According to transition-state theory on rev-vdW-DF2//r2SCAN+rVV10, methoxo(methyl)bis(methylcyclopentadienyl)hafnium adsorbed on a full inhibitor layer of aniline (bound by aniline → C6H6N* + ½ H2; 1.9 per nm²) on clean (0001) facet of Ru (slab cell with a surface area of 1.57 nm²) (remark: not checked against measurements; with estimated vibrations) has an Arrhenius E_des for intact molecular desorption at 250 °C of 0.79 eV, a base-10 logarithm of the rate constant for desorption of the intact molecule in s⁻¹ at 150 °C of 9.3, a base-10 logarithm of the rate constant for desorption of the intact molecule in s⁻¹ at 250 °C of 11.1 and a base-10 logarithm of the rate constant for desorption of the intact molecule in s⁻¹ at 350 °C of 12.3. According to r2SCAN with HSE06 band edges, Bi on Ga's site in ZnInGaO4 (R3m) (remark: such peaks were too low in GaN) has a peak emission energy E_em for hole capture at charge 0 (if radiative) of 0.78 eV. At the scalar-relativistic r2SCAN level, the isolated neutral Si–Ar diatomic system (lowest electronic state found, relative to the separated-atom limit) (remark: not checked against measurements) shows a pair potential V(r) at r = 2.8 Å of -0.020 eV. At the transition-state theory on HSE06-D3(BJ)//r2SCAN+rVV10 level, the reaction O-H* + MoCl5 → O-MoCl4* + HCl at a full inhibitor layer of aniline (bound by aniline + OH* → C6H6N* + H2O; 3.9 per nm²), less one molecule per cell, on a-Ta2O5 slab with 4.7 surface OH per nm² (at a gas pressure of 10 Pa, in a 1.27 nm² simulation cell) (remark: not checked against measurements; one patch of a glass that a learned potential made; the adsorbed precursor is ionized, so this holds only at about one per cell; the slab has a lower form; with estimated vibrations) shows a base-10 logarithm of the per-site net rate in s⁻¹ at 250 °C, assuming no competing reactions of 4.1, a base-10 logarithm of the per-site net rate in s⁻¹ at 400 °C, assuming no competing reactions of 3.7 and a base-10 logarithm of the per-site net rate in s⁻¹ at 550 °C, assuming no competing reactions of 3.1.